{"compound": "720 °C-grown Ge with 10^20.7/cm³ Ga doping", "method": "Our DFT code (r2SCAN)", "remark": "an upper limit", "log10 of the compensating charge per cm³": 12}
{"compound": "BAs, doped with 10^19 cm⁻³ Be, grown at 900 °C with anion share 0.2", "method": "VASP (PBEsol)", "remark": "an upper limit", "log10 of the compensating charge per cm³": 12}
{"compound": "ZnTe, doped with 10^18.2 cm⁻³ As, grown at 500 °C with anion share 0.23 and 10^−1 bar of hydrogen, annealed at 250 °C", "method": "Our DFT code (r2SCAN)", "remark": "an upper limit", "log10 of the compensating charge per cm³": 12}
{"compound": "WSe2, doped with 10^20.64 cm⁻³ Ta, grown at 900 °C with anion share 0.6", "method": "HSE06 defect energies with mass action", "remark": "an upper limit", "log10 of the compensating charge per cm³": 12}
{"compound": "aluminum-doped 4H-SiC with a doping concentration of 10^18.1 cm⁻³, annealed at 1600 °C after growth at 1600 °C, an anion share of 1 and a hydrogen pressure of 10^−4 bar", "method": "Our DFT code (r2SCAN)", "remark": "hydrogen from H2 or its compound with the anion, whichever gives it the lower chemical potential; an upper limit", "log10 of the compensating charge per cm³": 12}
{"compound": "tantalum-doped WS2 with a dopant concentration of 10^20.4 cm⁻³, annealed at 425 °C after growth at 600 °C, an anion share of 0.3 and a hydrogen partial pressure of 10^−3.5 bar", "method": "HSE06 defect energies with mass action", "remark": "hydrogen from H2 or its compound with the anion, whichever gives it the lower chemical potential; an upper limit", "log10 of the compensating charge per cm³": 12}
{"compound": "diamond (C) containing 10^18.5 B atoms/cm³, synthesized in 10^−1 bar of hydrogen at 1700 °C and subsequently heat-treated at 600 °C", "method": "VASP (PBEsol)", "remark": "hydrogen from H2 or its compound with the anion, whichever gives it the lower chemical potential; an upper limit", "log10 of the compensating charge per cm³": 12}
{"compound": "annealed Al-doped Ge (Al content 10^19.75 cm⁻³, growth temperature 675 °C, hydrogen pressure during growth 10^−1.5 bar, annealing temperature 675 °C)", "method": "VASP (PBEsol with hybrid band edges)", "remark": "an upper limit", "log10 of the compensating charge per cm³": 12}
{"compound": "CuGaO2:Mg,In ([Mg] = 10^20.5 cm⁻³, [In] = 10^20.5 cm⁻³) grown at 1100 °C (anion share 0.55, Cu share 1)", "method": "Our DFT code (r2SCAN)", "log10 of the compensating charge per cm³": 15.57}
{"compound": "SnSe, doped with 10^19.03 cm⁻³ Na, grown at 300 °C with anion share 1 and 10^−2 bar of hydrogen, annealed at 250 °C", "method": "Our DFT code (r2SCAN)", "remark": "an upper limit", "log10 of the compensating charge per cm³": 12}
{"compound": "1200 °C-grown Si with 10^16/cm³ Tl doping", "method": "Our DFT code (r2SCAN)", "remark": "an upper limit", "log10 of the compensating charge per cm³": 12}
{"compound": "CuAlS2, doped with 10^16 cm⁻³ Zn, grown at 950 °C with anion share 1 and copper share 1 and 10^−2 bar of hydrogen, annealed at 400 °C", "method": "HSE (33% exact exchange) defect energies with mass action", "remark": "hydrogen from H2 or its compound with the anion, whichever gives it the lower chemical potential", "log10 of the compensating charge per cm³": 17.29, "supersaturation [eV]": -1.07}
{"compound": "Cu2O doped to 10^15 cm⁻³ with nitrogen and grown at 670 °C with the anion chemical potential a fraction 0.4 of the way from the anion-poor to the anion-rich limit", "method": "HSE06 defect energies with PBEsol corrections", "remark": "an upper limit", "log10 of the compensating charge per cm³": 12}
{"compound": "Si, doped with 10^18.65 cm⁻³ B and 10^19.1 cm⁻³ Sn, grown at 1150 °C", "method": "Our DFT code (r2SCAN)", "remark": "an upper limit", "log10 of the compensating charge per cm³": 12}
{"compound": "900 °C-grown Si with 10^19.3/cm³ Ga doping", "method": "HSE (25% exact exchange in Si, 33% in Ge) defect energies with mass action", "remark": "an upper limit", "log10 of the compensating charge per cm³": 12}
{"compound": "CuAlO2, doped with 10^15.8 cm⁻³ Mg, grown at 500 °C with anion share 1 and copper share 0.5 and 10^−2 bar of hydrogen, annealed at 500 °C", "method": "VASP (PBEsol)", "remark": "hydrogen from H2 or its compound with the anion, whichever gives it the lower chemical potential; an upper limit", "log10 of the compensating charge per cm³": 12}